DFT results

compound & system & method & remark & result \\
\hline
amorphous In-Ga-O with In:Ga = 3:1 & Ga atom (neighbours O at 1.83, 1.84, 1.91 and 1.97 Å; nearest metal Ga at 3.17 Å; 2.04 Å from the defect) at an O vacancy (charge +2; the missing O was bonded to 3 In and 1 Ga; nearest metals Ga at 2.0 Å, In at 2.3 Å, In at 2.7 Å, In at 2.8 Å and In at 3.1 Å) & HSE06 on r2SCAN geometries & such values missed their lab check; a learned potential made the glass & C_Q (e²qQ/h) of ⁷¹Ga 23.5 MHz; quadrupolar asymmetry parameter η$_{Q}$ 0.55 \\
amorphous Ga-Zn-O with Ga:Zn = 1:1 & Ga atom (bonded to 4 O at 1.81 to 1.92 Å) (the 5th highest in coupling of 6 such), pristine, quenched model 3 & HSE06 on r2SCAN geometries & such values missed their lab check; a learned potential made the glass & C_Q (e²qQ/h) of ⁷¹Ga -17.0 MHz \\
Ga$_{2}$O$_{3}$ (amorphous) & Ga atom (bonded to 4 O; to 5 O without the defect; 2.36 Å from the defect) at an O vacancy (charge +2; the missing O was bonded to 3 Ga; nearest metals Ga at 2.4 Å, Ga at 2.5 Å, Ga at 2.7 Å, Ga at 3.1 Å and Ga at 3.7 Å) & DFT (r2SCAN) & such values missed their lab check; a learned potential made the glass; includes a lasting rearrangement of the glass & C_Q (e²qQ/h) of ⁷¹Ga 16.9 MHz; quadrupolar asymmetry parameter η$_{Q}$ 0.44 \\
amorphous In-Ga-O with In:Ga = 1:5 & Ga atom (bonded to 5 O at 1.88 to 2.03 Å), pristine, quenched model 3 & HSE06 on r2SCAN geometries & such values missed their lab check; a learned potential made the glass & C_Q (e²qQ/h) of ⁷¹Ga 10.3 MHz \\